DFT results

According to r²SCAN, Ga substituting for Si at the Si-core Lomer edge dislocation in SiC (F-43m) (Burgers vector 1/2⟨110⟩, line along ⟨110⟩, glide plane (001), core structure: 5/7 ring, one defect per 12.3 Å of line) (remark: the crystal between the cell's cores is strongly sheared) has a nearest-neighbour distance of Ga in the bulk, charge state -1 of 2.00 Å and a Lowdin charge of Ga, bulk defect in charge state -1 of 0.53 e. According to GGA-PBEsol, Ga on W's site at the 1/2⟨111⟩ 71° mixed dislocation in W (Im-3m) (Burgers vector 1/2⟨111⟩, line along ⟨111⟩, glide plane (110), one defect per 8.2 Å of line) has a nearest-neighbor distance of Ga in the bulk of 2.75 Å and a net charge on the gallium atom from Löwdin population analysis, in the bulk of -0.79 e. According to r²SCAN, Ga on As's site at the As core of the perfect 60° dislocation in GaAs (F-43m) (Burgers vector 1/2⟨110⟩, line along ⟨110⟩, glide plane (111), core structure: glide set, with a 5/7 ring and a single period, one defect per 16.0 Å of line) has a Ga nearest-neighbour distance at the dislocation core (q = 0) of 2.37 Å, a Löwdin charge on Ga at the dislocation core in charge state 0 of -0.05 e, a distance of the lowest-energy site from the dislocation core centre, charge state 0 of 0.8 Å and a percentage excess in Voronoi volume, in the pristine core, at its preferred site in charge state 0 of 8.7 %.